When hexagonal GaZnHf4N2 in No. 187 is calculated with DFT (LDA), the average DOS within approximately ±0.2 eV of the Fermi level is 0.311 states/eV per atom.
When orthorhombic Al2CoPd6 in No. 69 (+1% equibiaxial strain in (001)) is calculated with DFT-PBEsol, the calculated Eg is 0.0 eV.
When YGaSnSi in P4/mmm (+1% biaxial strain in the (110) plane) is calculated with HISS (remark: doubtful), the average DOS within approximately ±0.2 eV of the Fermi level is 0.289 states/eV per atom.
When tetragonal Al3Co2 in No. 139 (at a pressure of 1.5 GPa) is calculated with DFT (LDA), the net magnetization is 0.1 μB per atom.
We ran DFT-HSE06 on tetragonal TlNa2PO4 in No. 121 and found that its volumetric mass density is 4.855 g/cm^3, its average nearest-neighbor distance is 1.905 Å, its a-axis length is 5.617 Å, its length of lattice vector c is 7.486 Å and its O-site bond distance averaged over the first neighbor shell is 1.546 Å.
When In4P2BiSb in Pmm2 (-0.5% uniaxial strain along [100]) is calculated with PBEsol+D3(BJ), the calculated Eg is 0.0 eV.
When rhombohedral HfMg2PO6 in No. 146 is calculated with DFT-PBEsol, the atomic volume is 11 A^3/atom.
When orthorhombic CoTiSr4O8 in No. 65 (at a pressure of 12 GPa) is calculated with DFT-HSE06, the largest on-site spin moment is 0.973 Bohr magnetons.